Simulation summary

hexagonal ScTh<sub>2</sub>B<sub>6</sub>C<sub>3</sub> in P6/mmm by r²SCAN => mean interband ε2 from 800 to 2500 nm 23
orthorhombic Pt<sub>3</sub>Pd<sub>3</sub>Zr<sub>2</sub> in Pmmm by r²SCAN => mean interband ε2 from 800 to 2500 nm 12
HfZrO in P21/c by r²SCAN => mean interband ε2 from 800 to 2500 nm 26
monoclinic IrMgP in P2<sub>1</sub>/c by r²SCAN => mean interband ε2 from 800 to 2500 nm 22
tetragonal Pt<sub>2</sub>Ir<sub>2</sub>La<sub>2</sub>P<sub>3</sub> in I-4m2 by r²SCAN => mean interband ε2 from 800 to 2500 nm 15
orthorhombic CuPt<sub>3</sub>Ba<sub>4</sub> in Pmm2 by r²SCAN => mean interband ε2 from 800 to 2500 nm 13
Ta2Be17 in R-3m by r²SCAN => mean interband ε2 from 800 to 2500 nm 32
hexagonal Ni<sub>3</sub>C in P6<sub>3</sub>22 by r²SCAN => mean interband ε2 from 800 to 2500 nm 35
ZrGa2 in Imma by r²SCAN => mean interband ε2 from 800 to 2500 nm 39
Nb4GaSb2 in I4/mcm by r²SCAN => mean interband ε2 from 800 to 2500 nm 32
tetragonal AlSr<sub>8</sub> in I4/mmm by r²SCAN => mean interband ε2 from 800 to 2500 nm 31
tetragonal Al<sub>2</sub>CoFe in P4/mmm by r²SCAN => mean interband ε2 from 800 to 2500 nm 26
rhombohedral Sc<sub>2</sub>SbSe in R-3m by r²SCAN => mean interband ε2 from 800 to 2500 nm 8.1
orthorhombic Ag<sub>3</sub>CaGe<sub>2</sub> in Immm by r²SCAN => mean interband ε2 from 800 to 2500 nm 26
Rh5Ir2Pt5 in C2/m by r²SCAN => mean interband ε2 from 800 to 2500 nm 74
orthorhombic ordered RhSb<sub>0.5</sub>As<sub>0.5</sub> in Pmn2<sub>1</sub> by r²SCAN => mean interband ε2 from 800 to 2500 nm 26
tetragonal Al<sub>2</sub>CuRh<sub>4</sub>Sc in P4/mmm by r²SCAN => mean interband ε2 from 800 to 2500 nm 28
monoclinic Au<sub>6</sub>Cu<sub>2</sub>Ge in C2/m by r²SCAN => mean interband ε2 from 800 to 2500 nm 59
tetragonal Au<sub>6</sub>CuCr in P4/mmm by r²SCAN => mean interband ε2 from 800 to 2500 nm 52
tetragonal GaPtRhZr in I-4m2 by r²SCAN => mean interband ε2 from 800 to 2500 nm 29
tetragonal Pd<sub>9</sub>SrAs<sub>2</sub> in I4<sub>1</sub>/amd by r²SCAN => mean interband ε2 from 800 to 2500 nm 46
tetragonal Al<sub>4</sub>InAu<sub>3</sub>Y<sub>2</sub> in P-4m2 by r²SCAN => mean interband ε2 from 800 to 2500 nm 27
hexagonal PdHfSi in P-62m by r²SCAN => mean interband ε2 from 800 to 2500 nm 32
rhombohedral Au<sub>3</sub>Pt<sub>3</sub>Hf<sub>2</sub> in R32 by r²SCAN => mean interband ε2 from 800 to 2500 nm 26